Simulation summary

The reaction O-H* + WF6 → O-WF5* + HF (first ligand exchange) on hydroxylated wurtzite ZnO(0001) surface with a bridging OH density of 5.6 nm⁻² (slab model with a 1.08 nm² lateral cell) was studied in transition-state theory on rev-vdW-DF2//r2SCAN+rVV10 (remark: r2SCAN+rVV10 missed its lab check on barriers; a higher saddle may lie on the way; a more strongly bound state lies off this path; other bonds change too; the polar slab has an unscreened field), where its log10 of the rate constant of crossing the barrier in s⁻¹ (from the adsorbed state, 100 °C) equals -8.2, its log10 of the rate constant of crossing the barrier in s⁻¹ (from the adsorbed state, 200 °C) equals -4.0, its log10 of the rate constant of crossing the barrier in s⁻¹ (from the adsorbed state, 300 °C) equals -1.3 and its log10 of the rate constant of crossing the barrier in s⁻¹ (from the adsorbed state, 400 °C) equals 0.7.

Within transition-state theory on ωB97M-V//r2SCAN+rVV10, the etch step *HfF5 + *O + HF(g) + HF(g) → *HfF5-F + *O-H + HF(g) (HF splitting its H-F bond over HfF5 and O, with a second HF as the proton's relay) on amorphous HfO2 surface with an F coverage of 6.7 nm⁻² (at a site where one Hf atom starts bonded to F at 1.89, F at 2.06, F at 2.09, F at 2.15, F at 2.16, O at 1.96 Å, 1.19 nm² cell) (remark: not checked against measurements; one patch of a glass that a learned potential made; one site of one small amorphous model; the barrier may be largely the molecule's release from another site; the products lie above the transition state; the surface is metastable, as it has a lower form) is found to have a log10 of the rate constant of crossing the barrier in s⁻¹ (from the adsorbed state, 25 °C) of 4.7, a log10 of the rate constant of crossing the barrier in s⁻¹ (from the adsorbed state, 250 °C) of 8.5 and a log10 of the rate constant of crossing the barrier in s⁻¹ (from the adsorbed state, 600 °C) of 10.5.

The reaction O-H* + O-Ru(C5H5)* → (O)2Ru* + CpH (later ligand exchange; following O-H* + RuCp2 → O-Ru(C5H5)* + CpH; the grafted Ru is bonded to one O and one OH of the surface) on amorphous SiO2 surface with an OH density of 4.1 nm⁻² (slab model with a 1.45 nm² lateral cell) was studied in transition-state theory on ωB97M-V//r2SCAN+rVV10 (remark: r2SCAN+rVV10 missed its lab check on barriers; a spin crossing wasn't calculated; may be largely strain; one patch of a glass that a learned potential made; the products lie above the transition state), where its log10 of the rate constant of crossing the barrier in s⁻¹ (100 °C) equals -4.3, its log10 of the rate constant of crossing the barrier in s⁻¹ (200 °C) equals -0.6, its log10 of the rate constant of crossing the barrier in s⁻¹ (300 °C) equals 1.7 and its log10 of the rate constant of crossing the barrier in s⁻¹ (400 °C) equals 3.4.

The reaction Cl* + H* → HCl(g) (recombinative desorption) at two neighbouring rebonded atoms at a step's foot (Si-Cl and Si-H) on otherwise Cl-covered Si(001)-2×1 with rebonded SB steps (4.73 nm² cell) was studied in transition-state theory on HSE06-D3(BJ)//r2SCAN+rVV10 with a CCSD(T) cluster correction (remark: r2SCAN+rVV10 missed its lab check on barriers; the products lie above the transition state; the saddle may be that of another motion), where its log10 of the rate constant of crossing the barrier in s⁻¹ (400 °C) equals -8.2, its log10 of the rate constant of crossing the barrier in s⁻¹ (600 °C) equals -3.1, its log10 of the rate constant of crossing the barrier in s⁻¹ (800 °C) equals 0.2 and its log10 of the rate constant of crossing the barrier in s⁻¹ (1000 °C) equals 2.4.

Within transition-state theory on HSE06-D3(BJ)//r2SCAN+rVV10 with a ωB97M-V cluster correction, the reaction CH3* + H* → CH4(g) (recombinative desorption) at the two atoms of one dimer (Ge-CH3 and Ge-H) on Cl-terminated Si(001)-2×1 (except at the reaction site) (simulation box cross-sectional area: 2.36 nm2) (remark: r2SCAN+rVV10 missed its lab check on barriers) is found to have a log10 of the rate constant of crossing the barrier in s⁻¹ (400 °C) of -6.1, a log10 of the rate constant of crossing the barrier in s⁻¹ (600 °C) of -1.6, a log10 of the rate constant of crossing the barrier in s⁻¹ (800 °C) of 1.3 and a log10 of the rate constant of crossing the barrier in s⁻¹ (1000 °C) of 3.3.

Within transition-state theory on RPBE//r2SCAN+rVV10, the etch step (*N)3Si(NH2) + HF(g) + NH3(g) → (*N)3SiF + NH3(g) + NH3(g) (HF replacing NH2, with NH3 as the proton's relay) on a-Si3N4 surface model with 4.3 NH2 sites and 4.3 NH sites per nm² (at the Si atom initially coordinated to four N atoms at 1.72, 1.75, 1.77 and 1.77 Å, breaking the 1.72 Å bond, 1.16 nm² supercell) (remark: r2SCAN+rVV10 missed its lab check on barriers; a lower adsorbed state, with the proton already passed, may exist; a proton is already shared or passed in the adsorbed state; its edge-sharing tetrahedra may be unusually reactive; one patch of a glass that a learned potential made; one site of one small amorphous model; the surface is metastable, as it has a lower form) is found to have a log10 of the rate constant of crossing the barrier in s⁻¹ (from the adsorbed state, 25 °C) of -8.0, a log10 of the rate constant of crossing the barrier in s⁻¹ (from the adsorbed state, 250 °C) of 0.7 and a log10 of the rate constant of crossing the barrier in s⁻¹ (from the adsorbed state, 600 °C) of 5.4.

The reaction NH2* + H* → NH3(g) (recombinative desorption) at two neighbouring top atoms (Al-NH2 and Ga-H) on otherwise H-covered GaN(0001) (H on three top atoms in four, 1.05 nm² cell) was studied in transition-state theory on HSE06-D3(BJ)//r2SCAN+rVV10 (remark: r2SCAN+rVV10 missed its lab check on barriers; the products lie above the transition state), where its log10 of the rate constant of crossing the barrier in s⁻¹ (700 °C) equals 5.2, its log10 of the rate constant of crossing the barrier in s⁻¹ (900 °C) equals 6.5 and its log10 of the rate constant of crossing the barrier in s⁻¹ (1100 °C) equals 7.4.

Within transition-state theory on r2SCAN+rVV10, the ligand transfer F* + AlCl3 → Cl* + AlFCl2, which hands Cl to a top Ga atom (originally bonded to 3 F and 2 O) on surface-fluorinated β-Ga2O3(010), 11.6 F nm⁻² (periodic surface cell, 1.37 nm² in area) (remark: this method missed its lab check on barriers; a higher saddle may lie on the way; the products lie above the transition state; the surface is metastable, as it has a lower form) is found to have a log10 of the rate constant of crossing the barrier in s⁻¹ (from the adsorbed state, 150 °C) of 4.3, a log10 of the rate constant of crossing the barrier in s⁻¹ (from the adsorbed state, 250 °C) of 5.9 and a log10 of the rate constant of crossing the barrier in s⁻¹ (from the adsorbed state, 350 °C) of 7.0.

Within transition-state theory on RPBE//r2SCAN+rVV10, the reaction O-H* + (O)2TiCl2* → (O)3TiCl* + HCl (later ligand exchange; following O-H* + TiCl4 → O-TiCl3* + HCl and then O-H* + O-TiCl3* → (O)2TiCl2* + HCl; the grafted Ti is bonded to two O of the surface) on hydroxylated (001) surface of anatase TiO2, bearing 4.7 terminal OH groups per square nanometre (slab model with a 1.28 nm² lateral cell) (remark: r2SCAN+rVV10 missed its lab check on barriers; may be largely strain) is found to have a log10 of the rate constant of crossing the barrier in s⁻¹ (100 °C) of -5.7, a log10 of the rate constant of crossing the barrier in s⁻¹ (200 °C) of -2.1, a log10 of the rate constant of crossing the barrier in s⁻¹ (300 °C) of 0.3 and a log10 of the rate constant of crossing the barrier in s⁻¹ (400 °C) of 1.9.

Within transition-state theory on HSE06-D3(BJ)//r2SCAN+rVV10, the reaction Mg(C5H5)2(g) + NH2* → NH(MgC5H5)* + C5H6(g) (exchange with a surface group; the two bonds swap partners) at a surface Ga atom on otherwise clean In0.25Ga0.75N(10-10) surface (H adsorbed on a neighbouring N atom, 1.39 nm² slab cell) (remark: not checked against measurements; a higher saddle may lie on the way; a lower path may exist; crowded by its periodic images; one random arrangement of the alloy; the products lie above the transition state; the saddle covers only a later part of the step) is found to have a log10 of the rate constant of crossing the barrier in s⁻¹ (from the start of the path, 700 °C) of 4.1, a log10 of the rate constant of crossing the barrier in s⁻¹ (from the start of the path, 900 °C) of 5.7 and a log10 of the rate constant of crossing the barrier in s⁻¹ (from the start of the path, 1100 °C) of 6.8.

The reaction B(C2H5)3(g) + H* → B(C2H5)2* + C2H6(g) (exchange with a surface group; the molecule's C atom bonds to the surface group's H atom, and the rest of the molecule stays on the surface) at a surface N adatom on H-covered GaN(0001)-2×2 with N adatoms (1.05 nm² cell) was studied in transition-state theory on RPBE//r2SCAN+rVV10 (remark: not checked against measurements; a higher saddle may lie on the way), where its log10 of the rate constant of crossing the barrier in s⁻¹ (from an intermediate, 700 °C) equals 6.0, its log10 of the rate constant of crossing the barrier in s⁻¹ (from an intermediate, 900 °C) equals 7.2 and its log10 of the rate constant of crossing the barrier in s⁻¹ (from an intermediate, 1100 °C) equals 8.1.

The reaction BH2* → BH* + H* (decomposition of an adsorbed fragment; the group's H moves to a surface Ge atom that is three or more bonds from its site, and its B atom bonds to a surface Ge atom that is two bonds from its site) at the two atoms of one dimer (Ge-BH2 and Ge-H) on otherwise clean Ge(001)-2×1, strained by −1.5% in its plane (2.48 nm² cell) was studied in transition-state theory on HSE06-D3(BJ)//r2SCAN+rVV10 (remark: r2SCAN+rVV10 missed its lab check on barriers; a state with two lone dangling bonds may have a lower, spin-polarized form; the surface rearranged as it relaxed), where its log10 of the rate constant of crossing the barrier in s⁻¹ (300 °C) equals -4.2, its log10 of the rate constant of crossing the barrier in s⁻¹ (400 °C) equals -1.6 and its log10 of the rate constant of crossing the barrier in s⁻¹ (500 °C) equals 0.4.